pseudomorphic Ta on Zr(0001)
functional: PBEsol
remark: the same calculation in r2SCAN+rVV10 missed its lab check on wetting; a layer relaxed to another structure in this method
layer 1 addition energy per atom, relative to the equilibrium bulk metal (negative: wets): 1.01 eV
ΔE per atom for adding monolayer 2 from unstrained bulk metal: 0.13 eV
ΔE per atom for adding monolayer 3 from unstrained bulk metal: 0.31 eV
formation energy of the first monolayer per unit area, from the bulk metal and the bare substrate: 1.83 J m⁻²
average energy per atom to desorb the whole first monolayer as free atoms: 7.93 eV
energy per film atom to move the first monolayer from on top of the substrate to just below its top layer: -0.55 eV

pseudomorphic Al on monolayer WS2
functional: r2SCAN+rVV10
remark: this method missed its lab check on wetting
layer 1 addition energy per atom, relative to the equilibrium bulk metal (negative: wets): 1.17 eV
ΔE per atom for adding monolayer 2 from unstrained bulk metal: 0.29 eV
ΔE per atom for adding monolayer 3 from unstrained bulk metal: 0.11 eV
formation energy of the first monolayer per unit area, from the bulk metal and the bare substrate: 2.16 J m⁻²
average energy per atom to desorb the whole first monolayer as free atoms: 2.56 eV

Re on Cu(110) in pseudomorphic registry
functional: RPBE
remark: the same calculation in r2SCAN+rVV10 missed its lab check on wetting
layer 1 addition energy per atom, relative to the equilibrium bulk metal (negative: wets): 2.22 eV
ΔE per atom for adding monolayer 2 from unstrained bulk metal: -0.41 eV
ΔE per atom for adding monolayer 3 from unstrained bulk metal: 0.56 eV
formation energy of the first monolayer per unit area, from the bulk metal and the bare substrate: 3.73 J m⁻²
average energy per atom to desorb the whole first monolayer as free atoms: 4.82 eV
energy per film atom to move the first monolayer from on top of the substrate to just below its top layer: -0.95 eV

pseudomorphic Ti on Al(100)
functional: r2SCAN+rVV10
remark: this method missed its lab check on wetting
layer 1 addition energy per atom, relative to the equilibrium bulk metal (negative: wets): 0.13 eV
ΔE per atom for adding monolayer 2 from unstrained bulk metal: -0.21 eV
ΔE per atom for adding monolayer 3 from unstrained bulk metal: 0.09 eV
formation energy of the first monolayer per unit area, from the bulk metal and the bare substrate: 0.27 J m⁻²
average energy per atom to desorb the whole first monolayer as free atoms: 4.74 eV
energy per film atom to move the first monolayer from on top of the substrate to just below its top layer: -0.90 eV

Ni on Ir(100) in pseudomorphic registry
functional: PBEsol
remark: the same calculation in r2SCAN+rVV10 missed its lab check on wetting
layer 1 addition energy per atom, relative to the equilibrium bulk metal (negative: wets): -0.33 eV
ΔE per atom for adding monolayer 2 from unstrained bulk metal: 0.24 eV
ΔE per atom for adding monolayer 3 from unstrained bulk metal: 0.06 eV
formation energy of the first monolayer per unit area, from the bulk metal and the bare substrate: -0.72 J m⁻²
average energy per atom to desorb the whole first monolayer as free atoms: 5.79 eV
energy per film atom to move the first monolayer from on top of the substrate to just below its top layer: 0.53 eV

pseudomorphic Hf film on monolayer MoS2
functional: PBEsol
remark: the same calculation in r2SCAN+rVV10 missed its lab check on wetting
layer 1 addition energy per atom, relative to the equilibrium bulk metal (negative: wets): 0.91 eV
ΔE per atom for adding monolayer 2 from unstrained bulk metal: -0.22 eV
ΔE per atom for adding monolayer 3 from unstrained bulk metal: 0.02 eV
formation energy of the first monolayer per unit area, from the bulk metal and the bare substrate: 1.71 J m⁻²
average energy per atom to desorb the whole first monolayer as free atoms: 6.15 eV

pseudomorphic V on Au(111)
functional: PBEsol
remark: the same calculation in r2SCAN+rVV10 missed its lab check on wetting
layer 1 addition energy per atom, relative to the equilibrium bulk metal (negative: wets): 1.25 eV
ΔE per atom for adding monolayer 2 from unstrained bulk metal: -0.35 eV
ΔE per atom for adding monolayer 3 from unstrained bulk metal: 0.24 eV
formation energy of the first monolayer per unit area, from the bulk metal and the bare substrate: 2.77 J m⁻²
energy per film atom to move the first monolayer from on top of the substrate to just below its top layer: -0.95 eV

Ta on Pt(111) in pseudomorphic registry
functional: PBEsol
remark: the same calculation in r2SCAN+rVV10 missed its lab check on wetting
layer 1 addition energy per atom, relative to the equilibrium bulk metal (negative: wets): -0.03 eV
ΔE per atom for adding monolayer 2 from unstrained bulk metal: -0.03 eV
ΔE per atom for adding monolayer 3 from unstrained bulk metal: 0.27 eV
formation energy of the first monolayer per unit area, from the bulk metal and the bare substrate: -0.07 J m⁻²
average energy per atom to desorb the whole first monolayer as free atoms: 8.96 eV
energy per film atom to move the first monolayer from on top of the substrate to just below its top layer: -1.42 eV

pseudomorphic Ag on bare TaC(100)
functional: r2SCAN+rVV10
remark: this method missed its lab check on wetting
layer 1 addition energy per atom, relative to the equilibrium bulk metal (negative: wets): 0.52 eV
ΔE per atom for adding monolayer 2 from unstrained bulk metal: -0.11 eV
ΔE per atom for adding monolayer 3 from unstrained bulk metal: -0.03 eV
formation energy of the first monolayer per unit area, from the bulk metal and the bare substrate: 0.84 J m⁻²
average energy per atom to desorb the whole first monolayer as free atoms: 2.65 eV

Mo on Nb(110) in pseudomorphic registry
functional: rev-vdW-DF2
remark: the same calculation in r2SCAN+rVV10 missed its lab check on wetting
layer 1 addition energy per atom, relative to the equilibrium bulk metal (negative: wets): 0.27 eV
ΔE per atom for adding monolayer 2 from unstrained bulk metal: 0.05 eV
ΔE per atom for adding monolayer 3 from unstrained bulk metal: 0.08 eV
formation energy of the first monolayer per unit area, from the bulk metal and the bare substrate: 0.57 J m⁻²
average energy per atom to desorb the whole first monolayer as free atoms: 6.49 eV
energy per film atom to move the first monolayer from on top of the substrate to just below its top layer: -0.33 eV

pseudomorphic ruthenium on a bare TiN (111) surface terminated by titanium
functional: rev-vdW-DF2
remark: the same calculation in r2SCAN+rVV10 missed its lab check on wetting; the slab's magnetism may be an artefact
layer 1 addition energy per atom, relative to the equilibrium bulk metal (negative: wets): -0.16 eV
ΔE per atom for adding monolayer 2 from unstrained bulk metal: 0.81 eV
ΔE per atom for adding monolayer 3 from unstrained bulk metal: 0.37 eV
formation energy of the first monolayer per unit area, from the bulk metal and the bare substrate: -0.32 J m⁻²
average energy per atom to desorb the whole first monolayer as free atoms: 7.32 eV

Rh on Al(111) in pseudomorphic registry
functional: r2SCAN+rVV10
remark: this method missed its lab check on wetting
layer 1 addition energy per atom, relative to the equilibrium bulk metal (negative: wets): -0.48 eV
ΔE per atom for adding monolayer 2 from unstrained bulk metal: 0.53 eV
ΔE per atom for adding monolayer 3 from unstrained bulk metal: 0.03 eV
formation energy of the first monolayer per unit area, from the bulk metal and the bare substrate: -1.12 J m⁻²
average energy per atom to desorb the whole first monolayer as free atoms: 6.27 eV
energy per film atom to move the first monolayer from on top of the substrate to just below its top layer: -0.97 eV

Ir on Cu(111) in pseudomorphic registry
functional: RPBE
remark: the same calculation in r2SCAN+rVV10 missed its lab check on wetting
layer 1 addition energy per atom, relative to the equilibrium bulk metal (negative: wets): 0.36 eV
formation energy of the first monolayer per unit area, from the bulk metal and the bare substrate: 0.99 J m⁻²
average energy per atom to desorb the whole first monolayer as free atoms: 6.17 eV
energy per film atom to move the first monolayer from on top of the substrate to just below its top layer: 0.03 eV

pseudomorphic V on Cu(100)
functional: PBEsol
remark: the same calculation in r2SCAN+rVV10 missed its lab check on wetting
layer 1 addition energy per atom, relative to the equilibrium bulk metal (negative: wets): 0.73 eV
ΔE per atom for adding monolayer 2 from unstrained bulk metal: -0.23 eV
ΔE per atom for adding monolayer 3 from unstrained bulk metal: 0.15 eV
formation energy of the first monolayer per unit area, from the bulk metal and the bare substrate: 1.84 J m⁻²
energy per film atom to move the first monolayer from on top of the substrate to just below its top layer: -0.44 eV

pseudomorphic Ni on fcc Co(100)
functional: RPBE
remark: the same calculation in r2SCAN+rVV10 missed its lab check on wetting
layer 1 addition energy per atom, relative to the equilibrium bulk metal (negative: wets): -0.13 eV
ΔE per atom for adding monolayer 2 from unstrained bulk metal: 0.03 eV
ΔE per atom for adding monolayer 3 from unstrained bulk metal: -0.02 eV
formation energy of the first monolayer per unit area, from the bulk metal and the bare substrate: -0.33 J m⁻²
average energy per atom to desorb the whole first monolayer as free atoms: 4.26 eV
energy per film atom to move the first monolayer from on top of the substrate to just below its top layer: 0.17 eV

pseudomorphic W on Au(100)
functional: PBEsol
remark: the same calculation in r2SCAN+rVV10 missed its lab check on wetting; a stack has a lower form in a 2×2 cell
layer 1 addition energy per atom, relative to the equilibrium bulk metal (negative: wets): 2.21 eV
ΔE per atom for adding monolayer 2 from unstrained bulk metal: 0.07 eV
ΔE per atom for adding monolayer 3 from unstrained bulk metal: 0.60 eV
formation energy of the first monolayer per unit area, from the bulk metal and the bare substrate: 4.26 J m⁻²
average energy per atom to desorb the whole first monolayer as free atoms: 6.93 eV
energy per film atom to move the first monolayer from on top of the substrate to just below its top layer: -1.34 eV